Computed values

formula, symmetry, method, remark, mixing energy relative to Sr2AlNbO6 and Sr2AlTaO6 in the P4/mmm structure [meV atom⁻¹]
tetragonal Sr4Al2TaNbO12, I4/mmm, SevenNet-0 (machine-learned potential), doubtful: the cell and its end members may not have kept one structure, 0.241